[r²SCAN] gallium zinc oxide (amorphous, 1 Ga per 2 Zn), Zn atom (neighbours O at 1.87, 1.96, 2.05 and 2.07 Å; nearest metal Ga at 2.89 Å; 2.5 Å from the defect) at interstitial H (charge +1; as a hydroxyl; nearest metals Zn at 2.5 Å, Zn at 2.5 Å, Zn at 2.5 Å, Zn at 2.8 Å and Zn at 2.8 Å) (remark: not checked against measurements; a learned potential made the glass; without the cell's charged background, about 0.2 eV higher per unit of positive charge; with the core hole its sign may differ): Zn 1s binding energy shift without final-state effects, relative to the Zn average in the defect-free film = 0.40 eV, ΔEB(Zn 1s, initial state) with respect to the same site in the defect-free cell = 0.47 eV
[r²SCAN] amorphous In-Zn oxide (In:Zn = 1:3), Zn atom (bonded to 4 O; 3.61 Å from the defect) at an O vacancy (charge +2; the missing O was bonded to 1 In and 3 Zn; nearest metals Zn at 2.1 Å, Zn at 2.1 Å, In at 2.5 Å, Zn at 2.8 Å and In at 3.3 Å) (remark: not checked against measurements; a learned potential made the glass; without the cell's charged background, about 0.2 eV higher per unit of positive charge; with the core hole its sign may differ): Zn 1s binding energy shift without final-state effects, relative to the Zn average in the defect-free film = 0.21 eV, ΔEB(Zn 1s, initial state) with respect to the same site in the defect-free cell = 0.07 eV
[r²SCAN] amorphous In-Ga-Zn oxide (In:Ga:Zn = 1:3:6), Zn atom (bonded to 5 O; 3.64 Å from the defect) at an O vacancy holding one H (charge -1; as H on metal; the missing O was bonded to 4 Zn; nearest metals Zn at 1.6 Å, Zn at 1.8 Å, Zn at 1.8 Å, Zn at 2.3 Å and Zn at 3.1 Å) (remark: not checked against measurements; a learned potential made the glass; metals trap two of the electrons, and in HSE06 such forms are almost never as stable as charge +1; without the cell's charged background, about 0.2 eV higher per unit of positive charge; with the core hole its sign may differ): Zn 1s binding energy shift without final-state effects, relative to the Zn average in the defect-free film = 0.12 eV, ΔEB(Zn 1s, initial state) with respect to the same site in the defect-free cell = -0.07 eV
[r²SCAN] gallium zinc oxide (amorphous, 1 Ga per 1 Zn), Zn atom (bonded to 4 O; 4.00 Å from the defect) at an O vacancy (charge 0; the missing O was bonded to 2 Ga and 1 Zn; nearest metals Ga at 1.5 Å, Ga at 1.6 Å, Zn at 2.3 Å, Zn at 3.3 Å and Ga at 3.6 Å) (remark: not checked against measurements; a learned potential made the glass; with the core hole its sign may differ): Zn 1s binding energy shift without final-state effects, relative to the Zn average in the defect-free film = 0.02 eV, ΔEB(Zn 1s, initial state) with respect to the same site in the defect-free cell = -0.09 eV
[r²SCAN] amorphous 3:1:1 indium-gallium-zinc oxide, Zn atom (bonded to 4 O; 2.89 Å from the defect) at an O vacancy holding one H (charge +1; as H on metal; the missing O was bonded to 3 In and 1 Zn; nearest metals In at 2.1 Å, In at 2.2 Å, Zn at 2.6 Å, In at 2.7 Å and Zn at 2.9 Å) (remark: not checked against measurements; a learned potential made the glass; without the cell's charged background, about 0.2 eV higher per unit of positive charge; with the core hole its sign may differ): Zn 1s binding energy shift without final-state effects, relative to the Zn average in the defect-free film = 0.15 eV, ΔEB(Zn 1s, initial state) with respect to the same site in the defect-free cell = 0.01 eV
[r²SCAN] indium zinc oxide (amorphous, 1 In per 5 Zn), Zn atom (bonded to 3 O; to 4 O without the defect; 3.11 Å from the defect) at an O vacancy holding one H (charge +1; as H on metal; the missing O was bonded to 4 Zn; nearest metals Zn at 1.9 Å, Zn at 2.0 Å, Zn at 2.1 Å, Zn at 2.1 Å and Zn at 3.5 Å) (remark: not checked against measurements; a learned potential made the glass; without the cell's charged background, about 0.2 eV higher per unit of positive charge; with the core hole its sign may differ): Zn 1s binding energy shift without final-state effects, relative to the Zn average in the defect-free film = 0.86 eV, ΔEB(Zn 1s, initial state) with respect to the same site in the defect-free cell = 0.57 eV
[r²SCAN] gallium zinc oxide (amorphous, 2 Ga per 1 Zn), Zn atom (bonded to 4 O; 3.39 Å from the defect) at an O vacancy holding two H (charge +2; as one H on metal and a hydroxyl; the missing O was bonded to 2 Ga and 1 Zn; nearest metals Zn at 1.7 Å, Ga at 1.8 Å, Ga at 3.1 Å, Ga at 3.3 Å and Ga at 3.3 Å) (remark: not checked against measurements; a learned potential made the glass; includes a lasting rearrangement of the glass; without the cell's charged background, about 0.2 eV higher per unit of positive charge; with the core hole its sign may differ): Zn 1s binding energy shift without final-state effects, relative to the Zn average in the defect-free film = 0.43 eV, ΔEB(Zn 1s, initial state) with respect to the same site in the defect-free cell = 0.12 eV
[r²SCAN] gallium zinc oxide (amorphous, 1 Ga per 5 Zn), Zn atom (bonded to 4 O; 3.04 Å from the defect) at interstitial H (charge -1; as a hydroxyl; nearest metals Zn at 2.3 Å, Zn at 2.5 Å, Zn at 2.8 Å, Zn at 3.0 Å and Zn at 3.4 Å) (remark: not checked against measurements; a learned potential made the glass; metals trap two of the electrons, and in HSE06 such forms are almost never as stable as charge +1; includes a lasting rearrangement of the glass; without the cell's charged background, about 0.2 eV higher per unit of positive charge; with the core hole its sign may differ): Zn 1s binding energy shift without final-state effects, relative to the Zn average in the defect-free film = -0.32 eV, ΔEB(Zn 1s, initial state) with respect to the same site in the defect-free cell = -0.05 eV
[r²SCAN] amorphous In-Zn oxide (In:Zn = 1:2), Zn atom (bonded to 4 O; 3.98 Å from the defect) at an O vacancy holding one H (charge -1; as H on metal; the missing O was bonded to 3 Zn; nearest metals Zn at 1.7 Å, Zn at 1.7 Å, Zn at 2.8 Å, Zn at 3.1 Å and In at 3.1 Å) (remark: not checked against measurements; a learned potential made the glass; it may ionize in a larger cell; metals trap two of the electrons, and in HSE06 such forms are almost never as stable as charge +1; includes a lasting rearrangement of the glass; without the cell's charged background, about 0.2 eV higher per unit of positive charge; with the core hole its sign may differ): Zn 1s binding energy shift without final-state effects, relative to the Zn average in the defect-free film = -0.27 eV, ΔEB(Zn 1s, initial state) with respect to the same site in the defect-free cell = -0.23 eV
[r²SCAN] amorphous 2:1:3 indium-gallium-zinc oxide, Zn atom (neighbours O at 1.88, 2.00 and 2.08 Å; H at 1.62 Å; nearest metal In at 2.82 Å; 1.62 Å from the defect) at interstitial H (charge -1; as H on metal; nearest metals Zn at 1.6 Å, In at 1.9 Å, Zn at 2.4 Å, Zn at 2.5 Å and Ga at 2.9 Å) (remark: not checked against measurements; a learned potential made the glass; usually not the lowest form at this charge; without the cell's charged background, about 0.2 eV higher per unit of positive charge; with the core hole its sign may differ): Zn 1s binding energy shift without final-state effects, relative to the Zn average in the defect-free film = 0.78 eV, ΔEB(Zn 1s, initial state) with respect to the same site in the defect-free cell = 0.50 eV
[r²SCAN] amorphous 1:1:4 indium-gallium-zinc oxide, Zn atom (bonded to 4 O; 3.98 Å from the defect) at an O vacancy holding one H (charge +1; as H on metal; the missing O was bonded to 1 In and 2 Zn; nearest metals Zn at 1.7 Å, Zn at 1.7 Å, Zn at 2.8 Å, In at 3.0 Å and In at 3.3 Å) (remark: not checked against measurements; a learned potential made the glass; includes a lasting rearrangement of the glass; without the cell's charged background, about 0.2 eV higher per unit of positive charge; with the core hole its sign may differ): Zn 1s binding energy shift without final-state effects, relative to the Zn average in the defect-free film = 0.11 eV, ΔEB(Zn 1s, initial state) with respect to the same site in the defect-free cell = -0.27 eV
[r²SCAN] amorphous In-Ga-Zn oxide (In:Ga:Zn = 1:4:1), Zn atom (bonded to 4 O; 2.87 Å from the defect) at an O vacancy (charge +2; the missing O was bonded to 2 Ga and 2 Zn; nearest metals Ga at 2.0 Å, Zn at 2.4 Å, Ga at 2.8 Å, Zn at 2.9 Å and Zn at 3.3 Å) (remark: not checked against measurements; a learned potential made the glass; without the cell's charged background, about 0.2 eV higher per unit of positive charge; with the core hole its sign may differ): Zn 1s binding energy shift without final-state effects, relative to the Zn average in the defect-free film = -0.05 eV, ΔEB(Zn 1s, initial state) with respect to the same site in the defect-free cell = -0.27 eV
[r²SCAN] amorphous 2:1:2 indium-gallium-zinc oxide, Zn atom (bonded to 4 O; to 5 O without the defect; 2.80 Å from the defect) at an O vacancy (charge +2; the missing O was bonded to 2 In and 1 Zn; nearest metals In at 1.7 Å, In at 2.4 Å, Zn at 2.8 Å, Ga at 3.1 Å and Zn at 3.5 Å) (remark: not checked against measurements; a learned potential made the glass; without the cell's charged background, about 0.2 eV higher per unit of positive charge; with the core hole its sign may differ): Zn 1s binding energy shift without final-state effects, relative to the Zn average in the defect-free film = -0.10 eV, ΔEB(Zn 1s, initial state) with respect to the same site in the defect-free cell = 0.51 eV